DFT results

DFT (r2SCAN) gives a neutral Ar interstitial defect in hexagonal Mg-Gd-In compound MgGdIn in No. 189 (27-atom cell, from the pure elements) (remark: doubtful: it includes the strain energy of another functional's geometry) an energy of formation of 5.33 eV. DFT-LDA predicts that a neutral vacancy on the Ir sublattice (site 3 of 3) in orthorhombic Ti-W-Ir compound Ti6WIr5 in No. 65 (36-atom cell, from the pure elements) (remark: doubtful: it includes the strain energy of another functional's geometry) has an energy of formation of 2.14 eV. MS-B86bl gives a neutral vacancy on the Ni sublattice (12-fold site) in trigonal Ni6BSi2 in No. 157 (27-atom cell, from the pure elements) (remark: doubtful: it includes the strain energy of another functional's geometry) an energy of formation of 1.66 eV. DFT (PBEsol) gives a neutral S vacancy (site 2 of 2) in NiAgS4 in P2/c (24-atom cell, from the pure elements) an energy of formation of 1.05 eV. DFT-LDA gives a neutral Ni antisite on the Ru site in cubic Mg-Ru-Ni-Ga compound MgRuNiGa in No. 216 (32-atom cell, from the pure elements) (remark: doubtful: it includes the strain energy of another functional's geometry) an energy of formation of -0.62 eV. hybrid DFT (HSE06) gives a neutral vacancy on the Co sublattice in hexagonal W-Mo-Ir-Co compound WMoIr3Co3 in No. 187 (24-atom cell, from the pure elements) (remark: doubtful: it includes the strain energy of another functional's geometry) an energy of formation of 1.61 eV. DFT (PBEsol) predicts that a neutral vacancy on the Ni sublattice (site 1 of 3) in tetragonal La2Ni4GeSi3 in No. 115 (30-atom cell, from the pure elements) has an energy of formation of 1.72 eV. hybrid DFT (HSE06) predicts that a neutral In vacancy (site 5 of 8) in In8PAs3Sb4 in Pm (32-atom cell, from the pure elements) (remark: doubtful: it includes the strain energy of another functional's geometry) has an energy of formation of 3.02 eV. DFT (r2SCAN) gives a neutral vacancy on the Cr sublattice in tetragonal Cr-Pt-Al compound CrPt2Al in No. 123 (32-atom cell, from the pure elements) an energy of formation of 1.01 eV. BLYP predicts that the neutral Mn self-interstitial in rhombohedral sodium cadmium manganese chloride (Na2CdMnCl6) in No. 146 (30-atom cell, from the pure elements) (remark: doubtful: it includes the strain energy of another functional's geometry) has an energy of formation of 2.19 eV. DFT-LDA predicts that a neutral vacancy on the F sublattice in rhombohedral LiF2H in No. 166 (32-atom cell, from the pure elements) (remark: doubtful: it includes the strain energy of another functional's geometry) has an energy of formation of 6.89 eV. hybrid DFT (HSE06) predicts that a neutral vacancy on the Pt sublattice (12-fold site) in rhombohedral Ca-Mg-Pt compound CaMg2Pt9 in No. 166 (36-atom cell, from the pure elements) (remark: doubtful: it includes the strain energy of another functional's geometry) has an energy of formation of 0.78 eV.